Computed values

Zr3GeAs2 (Immm) was studied in r2SCAN meta-GGA, where its interband imaginary permittivity ε″ at 3 eV equals 14 and its interband imaginary permittivity ε″ at 5 eV equals 10.